Simulation summary

compound; space group; theory; result
C15H18N4; P-1, #2; r2SCAN+rVV10; "minimum C–H interatomic distance 1.08 Å; nearest-neighbour spacing d(N–N) 1.30 Å; minimum C–N interatomic distance 1.33 Å; nearest-neighbour spacing d(C–C) 1.36 Å"
Ni5Ga2Sb; I4/mmm, #139; r2SCAN meta-GGA; "minimum Ni–Ga interatomic distance 2.45 Å; nearest-neighbour spacing d(Ni–Ni) 2.63 Å; minimum Ni–Sb interatomic distance 2.63 Å"